DFT results

r²SCAN predicts that H interstitial in amorphous In-Sn-Zn-O (In:Sn:Zn = 1:1:1) (total charge -1, r(H–Sn) = 1.78 Å, r(H–In) = 2.18 Å, r(H···O) = 2.33 Å to the nearest O) (remark: a learned potential made the glass; this method's wavenumbers just missed their lab check) has a highest harmonic wavenumber of H of 1734 cm-1 and a Bader charge of H of -0.46 e.